First-principles data

[ωB97M-V//ωB97X-D3(BJ)] gaseous SbH(tBu)2, name: bis(tert-butyl)hydridoantimony: Sb 5p contribution to the orbital from which the electron is removed in vertical ionisation = 62 %, C 2p contribution to the orbital from which the electron is removed in vertical ionisation = 20 %, Sb 5s contribution to the orbital from which the electron is removed in vertical ionisation = 10 %, H 1s contribution to the orbital from which the electron is removed in vertical ionisation = 6 %, r.m.s. radius of the orbital that loses an electron on vertical ionisation = 2.0 Å